DFT results

ZnCd3Se2Te2 (space group No. 25), Ga dopant on a Cd site (site 1 of 3), 1 in every 12 substituted
functional: PET-OMat-S (machine-learned potential)
ΔE_sub: 0.55 eV

In5Al2NP6 (space group P1), C substituting for P (site 3 of 6), 1 in 12
functional: r²SCAN
remark: doubtful
ΔE_sub: 2.88 eV

VInO4-I, Ag dopant on an In site (site 2 of 2), 1 in every 4 substituted
functional: optB88-vdW
remark: doubtful: it includes the strain energy of another functional's geometry
ΔE_sub: 5.04 eV

Al2Ag2La (space group No. 67), Pt dopant on an Ag site (4-fold site), 1 in every 12 substituted
functional: PBEsol
ΔE_sub: -1.52 eV

D022 TaAl3 (space group I4/mmm), Na substituting for Ta, 1 in 9
functional: PET-OMAD-S (machine-learned potential)
ΔE_sub: 2.28 eV

Ag3SbTe4 (space group No. 31), Si dopant on a Sb site, 1 in every 4 substituted
functional: optB88-vdW
remark: doubtful: it includes the strain energy of another functional's geometry
ΔE_sub: -0.43 eV

Pd2AuSnSb (space group P3m1), Ga substituting for Sn, 1 in 6
functional: HSE06
ΔE_sub: -0.48 eV

2H-BaNiO3 (space group P63/mmc), Cd substituting for Ni, 1 in 6
functional: SOGGA
ΔE_sub: 3.08 eV

ilmenite SnCdO3 (space group No. 148), P dopant on a Cd site, 1 in every 8 substituted
functional: PET-OMat-S+D3(BJ) (machine-learned potential)
ΔE_sub: 1.23 eV

Sr3V2O8 (space group R-3m), Ir substituting for Sr (10-fold site), 1 in 6
functional: r²SCAN+D3(BJ)
ΔE_sub: 10.82 eV

skutterudite IrP3, As dopant on a P site, 1 in every 24 substituted
functional: PBEsol
ΔE_sub: 0.56 eV

InPd9Mg2 (space group No. 123), Al dopant on an In site, 1 in every 4 substituted
functional: PBEsol
ΔE_sub: -0.69 eV

Pd6AgYO8 (space group No. 200), N dopant on an O site, 1 in every 16 substituted
functional: r²SCAN+D3(BJ)
remark: doubtful: it includes the strain energy of another functional's geometry
ΔE_sub: 2.81 eV

GaNaTe2 (space group No. 122), Si dopant on a Ga site, 1 in every 8 substituted
functional: PBEsol+D3(BJ)
remark: doubtful: it includes the strain energy of another functional's geometry
ΔE_sub: 1.70 eV

SrLiP (space group No. 187), Bi dopant on a Sr site, 1 in every 8 substituted
functional: r²SCAN+rVV10
ΔE_sub: 2.79 eV

pyrochlore Ca2Sb2O7, Ge dopant on a Sb site, 1 in every 8 substituted
functional: r²SCAN
ΔE_sub: 0.47 eV

antiferrodistortive TiSrO3, Li dopant on a Ti site, 1 in every 8 substituted
functional: HSE06
ΔE_sub: 12.40 eV

GeSiN2O (space group No. 25), S dopant on a N site (next to 1 Ge and 2 Si), 1 in every 16 substituted
functional: PBEsol
ΔE_sub: 2.38 eV

L12 Pd3Ti (space group No. 221), Sc dopant on a Ti site, 1 in every 8 substituted
functional: MS-PBEl
remark: doubtful: it includes the strain energy of another functional's geometry
ΔE_sub: -1.10 eV

LiNbO3-type ZnSnO3 (space group R3c), W substituting for Zn, 1 in 8
functional: r²SCAN
ΔE_sub: 2.93 eV

In2Al4As3Sb3 (space group P3m1), Te substituting for Sb (site 3 of 3), 1 in 12
functional: PBEsol
remark: doubtful
ΔE_sub: -0.10 eV

RuBaO4 (space group No. 14), F dopant on an O site (site 4 of 4), 1 in every 16 substituted
functional: PBEsol
ΔE_sub: -0.68 eV

Cs2CaF4 (space group I4/mmm), Ba substituting for Cs, 1 in 10
functional: HSE06
remark: doubtful: it includes the strain energy of another functional's geometry
ΔE_sub: 0.94 eV

InCoIrHf (space group No. 216), Rh dopant on a Co site, 1 in every 8 substituted
functional: PBEsol
ΔE_sub: -0.93 eV